| Crystal | Symmetry | Case | Functional | Computed smallest valence-to-conduction band gap at the same k-point [eV] |
|---|---|---|---|---|
| C4HClN2S2 | P21/c | under 1 GPa pressure | HSEsol | 2.219 |